an O vacancy at the 180° domain wall on (010) in polar orthorhombic (Pca2₁) Hf<sub>0.5</sub>Zr<sub>0.5</sub>O<sub>2</sub> (with the tetragonal pattern kept and the polar layers in register, cations ordered in planes that alternate along c, at -2% biaxial strain across the polar axis, charge 0, defect at (0.25, 0.75, 0.25) of the non-polar parent's cell, 3-fold O site, one defect per 53 Å² of wall, wall moving with oxygen staying in its cation tetrahedron) was studied in PBEsol on r²SCAN+rVV10 geometries (remark: not checked against measurements), where its activation energy for the domain wall to step through the defect (easier direction) equals 0.126 eV, its activation energy for the domain wall to step through the defect (harder direction) equals 0.176 eV, its overall DW propagation barrier across the defect site (easier direction) equals 0.224 eV, its E<sub>a</sub> for domain-wall motion past the defect (overall, hard direction) equals 0.232 eV and its pristine-wall migration barrier for the same area of wall equals 0.129 eV.